Calculated properties

* orthorhombic cesium indium telluride CsInTe in Cmcm: r2SCAN+rVV10 volume 41.5 Å³/atom
* trigonal intermetallic Ba₂PtSn₆ in P3̄m1: r2SCAN meta-GGA formation energy -0.58 eV/atom
* zinc silicate-III in Pnma: HSE06 hybrid DFT bulk modulus in HSE06 91 GPa, shear modulus in HSE06 41 GPa, Young's modulus in HSE06 106 GPa
* triclinic copper metavanadate: r2SCAN+U+rVV10 formation energy -1.98 eV/atom
* WAs2 in C2/m, no spin: r2SCAN+rVV10 formation energy -0.09 eV/atom
* cubic ordered In₀.₇₅Al₁.₂₅O₃ in Ia3̄d: HSE06 hybrid DFT formation energy -2.52 eV/atom
* Zn2GeO4 in Pnma: r2SCAN+rVV10 formation energy -1.75 eV/atom
* orthorhombic niobium telluride NbTe₅ in Cmcm, spin polarisation off: r2SCAN+rVV10 formation energy -0.26 eV/atom
* orthorhombic ordered Ba₀.₅Sr₀.₅ZrO₃ in Imm2: HSE06 hybrid DFT calculated band gap 5.02 eV
* tetragonal manganese distannide in I4/mcm: r2SCAN meta-GGA mean energy of a set of vacancies 0.89 eV
* hexagonal intermetallic Au₂Ga₂Sn in P6₃/mmc, (202̄1) facet: r2SCAN meta-GGA surface energy 0.77 J/m2
* CaSeO3 in P21/c: r2SCAN+rVV10 formation energy -2.10 eV/atom